Calculated properties

RPBE gives Mg replacing Nb in Al3Nb (niobium trialuminide) [I4/mmm, #139] (Strukturbericht D0_22) (remark: not checked against measurements; may not be converged with the cell's size) a formation energy above that of the most favorable Mg site, at the Al-rich extreme where the formation energy of a native defect falls to zero of 0.00 eV, a formation energy above that of the most favorable Mg site, at the Nb-rich extreme where the formation energy of a native defect falls to zero of 2.85 eV and a formation energy above that of the most favorable Mg site, for chemical potentials at the middle of their allowed range of 0.94 eV.
DFT (r2SCAN) gives Mg replacing Al in Al3Ti (titanium trialuminide) [I4/mmm, #139] (Al 4d site, D0_22 structure) (remark: not checked against measurements) a formation energy above that of the most favorable Mg site, at the Al-rich extreme where the formation energy of a native defect falls to zero of 1.43 eV, a formation energy above that of the most favorable Mg site, at the Ti-rich extreme where the formation energy of a native defect falls to zero of 0.16 eV and a formation energy above that of the most favorable Mg site, for chemical potentials at the middle of their allowed range of 0.16 eV.
DFT-PBEsol gives Mg replacing Si in CoSi (cobalt monosilicide) [P2_13, #198] (remark: not checked against measurements) a formation energy above that of the most favorable Mg site, at the Co-rich extreme where the formation energy of a native defect falls to zero of 0.00 eV, a formation energy above that of the most favorable Mg site, at the Si-rich extreme where the formation energy of a native defect falls to zero of 0.81 eV and a formation energy above that of the most favorable Mg site, for chemical potentials at the middle of their allowed range of 0.00 eV.
DFT-PBEsol predicts that Mg replacing Al in RuAl (ruthenium aluminide) [Pm-3m, #221] (remark: not checked against measurements) has a formation energy above that of the most favorable Mg site, at the Ru-rich extreme where the formation energy of a native defect falls to zero of 0.00 eV, a formation energy above that of the most favorable Mg site, at the Al-rich extreme where the formation energy of a native defect falls to zero of 1.21 eV and a formation energy above that of the most favorable Mg site, for chemical potentials at the middle of their allowed range of 0.07 eV.
RPBE gives Mg replacing Cu in CuAl2 (copper dialuminide) [I4/mcm, #140] (remark: not checked against measurements) a formation energy above that of the most favorable Mg site, at the Cu-rich extreme where the formation energy of a native defect falls to zero of 1.80 eV, a formation energy above that of the most favorable Mg site, at the Al-rich extreme where the formation energy of a native defect falls to zero of 0.67 eV and a formation energy above that of the most favorable Mg site, for chemical potentials at the middle of their allowed range of 1.24 eV.
DFT (r2SCAN) gives a Mg interstitial defect in CoSi2 (cobalt disilicide) [Fm-3m, #225] (remark: not checked against measurements) a formation energy above that of the most favorable Mg site, at the Co-rich extreme where the formation energy of a native defect falls to zero of 0.12 eV, a formation energy above that of the most favorable Mg site, at the Si-rich extreme where the formation energy of a native defect falls to zero of 0.00 eV and a formation energy above that of the most favorable Mg site, for chemical potentials at the middle of their allowed range of 0.00 eV.
DFT (r2SCAN) gives Mg on Cu's site in CuAl [C2/m] (the 4i Cu site whose nearest neighbor is Al at 2.38 Å, cell with β = 125°) (remark: not checked against measurements) a formation energy above that of the most favorable Mg site, at the Cu-rich extreme where the formation energy of a native defect falls to zero of 1.56 eV, a formation energy above that of the most favorable Mg site, at the Al-rich extreme where the formation energy of a native defect falls to zero of 0.66 eV and a formation energy above that of the most favorable Mg site, for chemical potentials at the middle of their allowed range of 1.11 eV.
RPBE gives Mg replacing Si in MoSi2 (molybdenum disilicide) [I4/mmm, #139] (remark: not checked against measurements) a formation energy above that of the most favorable Mg site, at the Mo-rich extreme where the formation energy of a native defect falls to zero of 0.00 eV, a formation energy above that of the most favorable Mg site, at the Si-rich extreme where the formation energy of a native defect falls to zero of 2.61 eV and a formation energy above that of the most favorable Mg site, for chemical potentials at the middle of their allowed range of 0.00 eV.